Simulation summary

## rock-salt lead(II) selenide [Fm-3m], chromium interstitial
DD-RSH-CAM results
remark: a lower state may be missing; a charge may not be stable; this method missed its lab check on levels
zero phonon line (electron capture at charge +2): 0.29 eV
relaxation energy (electron capture at charge +2): 0.28 eV
mean phonon energy (electron capture at charge +2): 15 meV
lower bound on the Huang Rhys factor (electron capture at charge +2): 19.2
classical barrier to nonradiative capture (electron capture at charge +2): 0.00 eV

## hydroxylated monoclinic HfO2(-111), with 2.3 terminal OH and 2.3 bridging OH per nm², reaction O-Hf(NEtMe)3* + O → O-HfO(NEtMe)2* + NEtMe (ligand's substitution by a radical; following O-H* + Hf(NEtMe)4 → O-Hf(NEtMe)3* + HNEtMe; the grafted Hf is bonded to two O of the surface), 1.31 nm² cell
RPBE//r2SCAN+rVV10 results
remark: not checked against measurements
reaction energy (from the separated reactants to the separated products): -3.68 eV
reaction energy (from the separated reactants to the separated products, at the best site found): -3.60 eV

## clean Cu(100) surface, O atom (bonded to Mo, and to Cu of the surface) of intact adsorbed MoO2Cl2, θ = 0.99 nm⁻²
r2SCAN ΔSCF on r2SCAN+rVV10 geometries results
remark: not checked against measurements; at best metastable, as a reacted form is lower
core-level O 1s binding-energy shift (relative to O bonded to Mo in gaseous MoO2Cl2, after adding the adsorbate-free surface's work function): -3.44 eV
initial-state part of the O 1s shift (relative to O bonded to Mo in gaseous MoO2Cl2, after adding the adsorbate-free surface's work function): -0.34 eV
final-state (screening) part of the O 1s shift (relative to O bonded to Mo in gaseous MoO2Cl2, after adding the adsorbate-free surface's work function): -3.10 eV

## alpha-quartz germania [P3121], pair made of an yttrium atom occupying a germanium lattice site and a nitrogen atom occupying an oxygen lattice site, charge +1, spin 1/2, about C1 symmetry, nucleus: O with 1 N at 1.33 Å and 1 Ge at 1.84 Å, 1.33 Å from the atom with the most spin
r2SCAN on HSE06 geometries results
remark: a lower, rearranged state exists; in a test radical the isotropic part was over 25% off the all-electron value
isotropic ¹⁷O hyperfine coupling a: -43.8 MHz
axial ¹⁷O hyperfine coupling b (A∥ = a + 2b): -48.7 MHz